Q: What does AM05 give for the (111) surface of NiSi2 (Fm-3m) (12.6 Å film) (remark: doubtful: it includes the strain energy of another functional's geometry)?
A: The specific surface energy is 1.18 J m⁻².

Task: estimate the PBE result for a (001)-oriented rock-salt VC surface (4.2 Å thick film).
Answer: DOS near EF (about ±0.2 eV) 0.501 states/eV per atom

Task: estimate the PBE result for an In dopant on a Sn site (In_Sn) (site 2 of 2) in Ag3Cu3Sn2 (Pmm2, #25) (12.5% In doping) (remark: doubtful: this method may have relaxed the cell to another structure than the given one).
Answer: DOS near EF (about ±0.4 eV) 0.278 states/eV per atom

Q: What does PBEsol give for a (001)-oriented CrB-type CaSi surface (5.8 Å thick film)?
A: The average nearest-neighbor distance is 2.726 Å, the film thickness (nucleus to nucleus) is 4.143 Å and the minimum atomic pair distance r_min is 2.366 Å.

Q: What does PBEsol give for a (111)-oriented fluorite-type CoSi2 surface (Fm-3m, #225) (9.2 Å thick film)?
A: The workfunction is 5.25 eV.
Measurements on CoSi2 (Fm-3m) find a work function of 4.62 eV (polycrystal).

Q: What does LDA give for the (010) surface of K4NaCl5 (Immm) (12.3 Å film)?
A: The electron affinity χ is 1.26 eV.

Q: What does PBE give for Ga substituting for Si (site 2 of 2) in WSiC2 (P3m1) (1 in 8)?
A: The lattice parameter along the a axis is 3.144 Å, the c is 11.08 Å, the average distance from the dopant site to its 4 nearest neighbors is 2.041 Å and the volumetric strain based on volume per atom is 1.273 %.

Task: estimate the PW91 result for zinc-blende SiGe (F-43m).
Answer: calculated band gap Eg 0.59 eV
Experimentally, Si0.5Ge0.5 (alloy, amorphous) has an optical gap of 1.43 eV (film, hydrogenated a-Si,Ge:H, about 50 at.% Ge, magnetron sputtered, Tauc plot).

Q: What does RPBE give for the (010) surface of Cd2ZnSSe2 (Cm) (8.4 Å film)?
A: The electron affinity χ is 4.06 eV.

Q: What does r2SCAN give for the (100) surface of In2GaAs3 (I-4m2) (6.3 Å film) (remark: doubtful: it includes the strain energy of another functional's geometry)?
A: The specific surface energy is 0.65 J m⁻².

Q: What does PBEsol give for the (11-20) surface of Be3HgS2Se2 (R3m) (3.6 Å film)?
A: The ionization potential (IP) is 6.23 eV.

Q: What does PBEsol give for InAlN2 (P3m1, #156) (at a (0001) biaxial strain of +1%, indices referred to the ordered structure's axes)?
A: The lattice parameter along the a axis is 3.340 Å and the c is 5.407 Å.

Q: What does PBE+D3(BJ) give for a (11-20)-oriented Al2NP surface (R3m, #160) (3.5 Å thick film)?
A: The ionization potential (IP) is 5.89 eV.

Q: What does PBE give for Cs4AgAu3O4 (Fmm2)?
A: The electron effective mass is 0.32 m₀.

Task: estimate the PBEsol result for a Pb dopant on a Sn site (Pb_Sn) in zeta′-Au5Sn (site fraction 1/4).
Answer: lattice parameter along the a axis 5.080 Å, c 14.51 Å, average distance from the dopant site to its 12 nearest neighbors 2.989 Å and volumetric strain based on volume per atom 0.953 %

Task: estimate the PBEsol result for a (110)-oriented FeCoNiAl surface (P4mm, #99) (8.1 Å thick film).
Answer: DOS near EF (about ±0.2 eV) 0.585 states/eV per atom, spin polarization around the Fermi energy -31.96 % and max. atomic spin moment ms 2.824 μ_B

Task: estimate the SevenNet-0 (machine-learned potential) result for a (100)-oriented orthorhombic YMnO3 surface (11.2 Å thick film).
Answer: specific surface energy 0.98 J m⁻²

Task: estimate the rSCAN result for a neutral Si monovacancy (V_Si) in willemite-II Si3N4 (supercell size: 28 atoms, chemical potential limit: N-rich) (remark: doubtful: it includes the strain energy of another functional's geometry).
Answer: defect formation enthalpy ΔHf 7.90 eV

Task: estimate the PBEsol result for a (11-20)-oriented Ba2OS surface (R-3m, #166) (8.3 Å thick film).
Answer: calculated band gap Eg 2.27 eV

Q: What does PBE give for a (11-20)-oriented MgZnO2 surface (R-3m, #166) (5.9 Å thick film)?
A: The electron affinity χ is 3.52 eV.

Q: What does revPBE give for wurtzite BN (remark: doubtful: it includes the strain energy of another functional's geometry)?
A: The formation energy per atom is -1.04 eV atom⁻¹.
When BN (P63mc) is measured, the formation enthalpy is -262 kJ/mol (w-BN (wurtzitic), 298 K, derived from measured w-BN to h-BN transformation enthalpy, differential scanning calorimetry).

Task: estimate the LDA result for a (001)-oriented Hf2N2O surface (C2/c, #15) (9.6 Å thick film).
Answer: calculated direct band gap 0.901 eV

Q: What does PET-OMat-S (machine-learned potential) give for Ta4C3P (Pm-3m, #221) (remark: doubtful: the cell and its end members may not have kept one structure)?
A: The mixing energy relative to TaC and TaP in the Fm-3m structure is 277.3 meV/atom.

Q: What does PBE give for a neutral Nb monovacancy (V_Nb) (site 2 of 3) in Hf2Nb3WN6 (P3m1, #156) (supercell of 48 atoms)?
A: The DOS near EF (about ±0.4 eV) is 0.361 states/eV per atom.

Task: estimate the HSE06@PBE result for the (100) surface of LaSi2NbO8 (I-4m2) (6.9 Å film).
Answer: calculated band gap Eg 4.54 eV

Task: estimate the PBEsol result for a Nb dopant on a Ti site (Nb_Ti) in TiAu2 (I4/mmm, #139) (site fraction 1/9).
Answer: lattice parameter along the a axis 3.416 Å, c 8.478 Å, average distance from the dopant site to its 10 nearest neighbors 2.818 Å and volumetric strain based on volume per atom 0.467 %

Task: estimate the PW91 result for an In dopant on an Au site (In_Au) in B2 AuZn (25% In doping).
Answer: DOS near EF (about ±0.4 eV) 0.268 states/eV per atom

Q: What does LDA give for a Mg dopant on a Ti site (Mg_Ti) (site 1 of 3) in Ti5Al2C3 MAX phase (site fraction 1/20)?
A: The lattice parameter along the a axis is 3.031 Å, the c is 47.93 Å, the average distance from the dopant site to its 6 nearest neighbors is 2.231 Å and the volumetric strain based on volume per atom is 0.848 %.

Task: estimate the LDA result for Pt5S3Se7 (P3m1, #156).
Answer: DOS near EF (about ±0.4 eV) 0.284 states/eV per atom

Task: estimate the PBE result for the (100) surface of TiTaN (Cmmm) (14.0 Å film).
Answer: specific surface energy 2.25 J m⁻²

Task: estimate the MS2 result for NaLiTaNbO6 (R3, #146).
Answer: calculated band gap Eg 3.48 eV

Task: estimate the PBE result for a Sn dopant on an In site (Sn_In) in InGa2BP4 (P3m1, #156) (site fraction 1/4).
Answer: DOS near EF (about ±0.4 eV) 0.093 states/eV per atom